{"formula": "monoclinic hafnium dioxide", "sg": "P2_1/c", "case": "titanium–tin complex (Ti(Hf)–Sn(Hf)), charge -1, spin 1/2, about C1 symmetry, nucleus: O with 1 Ti at 2.02 Å and 2 Hf at 2.03 to 2.09 Å, 2.02 Å from the atom with the most spin", "xc": "r2SCAN on HSE06 geometries", "¹⁷O nuclear quadrupole coupling e²Qq/h [MHz]": -1.03, "spin-up minus spin-down electron count in the atom's Voronoi cell [electrons]": 0.010}
{"formula": "corundum (aluminium oxide)", "case": "copper–magnesium complex (Cu(i)–Mg(Al)), charge -1, spin 1/2, about C3 symmetry, nucleus: O with 4 Al at 1.81 to 2.00 Å, 4.38 Å from the atom with the most spin, mean of 3 alike", "xc": "DD-PBE0 on HSE06 geometries", "remark": "this charge is never the stable one; the sign means little, as η is near 1", "¹⁷O nuclear quadrupole coupling e²Qq/h [MHz]": -2.24}